Simulation summary

Crystal; Case; Theory; Remark; Result
amorphous In-Ga-Zn oxide (In:Ga:Zn = 3:1:2); "O atom (bonded to 2 Ga and 1 Zn; 4.00 Å from the defect) at interstitial H (charge +1; as a hydroxyl; nearest metals Zn at 2.2 Å, Ga at 2.5 Å, Ga at 2.8 Å, Zn at 2.8 Å and In at 3.0 Å)"; r²SCAN; "such values missed their lab check; a learned potential made the glass"; "NQCC C_Q for ¹⁷O 4.65 MHz; electric field gradient asymmetry parameter 0.59"
Ta substituting for Si at the Σ11 (113)[1-10] symmetric tilt grain boundary in fluorite CoSi2; 1.07 solute atoms per nm²; PBEsol + Landauer transport; "the same calculation in r2SCAN missed its lab check on pure metals' clean boundaries; may not be converged"; "additional specific resistance due to the solute 0.47 fΩ m²; RA 2.34 fΩ m²; average electron reflection coefficient 65.5 %; Landauer conductance per unit area 0.2796 ×10¹⁵ S/m²"
the gas-phase dissociation InClBr → InCl + Br; -; r²SCAN-D4//ωB97X-D3(BJ); not checked against measurements; BDE at 0 K 1.61 eV
bare RuAl(110); "Cl atom (bonded to Al, and to Ru of the surface; one of 2 alike) of intact adsorbed AlMeCl2, coverage 1.00 per nm²"; r²SCAN+rVV10; at best metastable, as a reacted form is lower; "bond length d(Cl-Al) 2.22 angstrom; r(Cl_ads–Ru_surf) 2.55 angstrom; vertical distance above the highest heavy atom of the adsorbate-free surface 2.6 angstrom"